1. W(110)-(2×1)-O (0.5 ML, threefold hollow sites), reaction Ru(EtCp)2 → C14H17Ru* + H* (by C-H scission, on the surface's metal atoms; Ru(EtCp)2 = bis(ethylcyclopentadienyl)ruthenium) at a full inhibitor layer of (dimethylamino)trimethylsilane (bound by SiMe3(NMe2) → SiC3H9* + C2H6N*; 1.2 per nm²), in-plane cell area 1.70 nm²: r2SCAN+rVV10 q_Bader of the reacting W atom at the transition state 0.68 e, q_Bader of the reacting C atom at the transition state -0.36 e, q_Bader of the reacting H atom at the transition state -0.08 e